Calculated properties

When Ge on Ni's site in amorphous Ni55W45 (mean over sites) is calculated with r2SCAN (remark: not checked against measurements; a learned potential made the glass; only 2 sites gave a value; sites were chosen for an easy hop of the host's atom), the attractive interaction energy with a neighbouring Ni vacancy (negative if repulsive) is 0.13 eV and the migration energy for exchange with a neighbouring Ni vacancy is 0.98 eV. We ran PBEsol on r²SCAN geometries on Pd on Ni's site in amorphous Ni55W45 (mean over sites) (remark: not checked against measurements; a learned potential made the glass; only 2 sites gave a value; sites were chosen for an easy hop of the host's atom) and found that its attractive interaction energy with a neighbouring Ni vacancy (negative if repulsive) is 0.00 eV.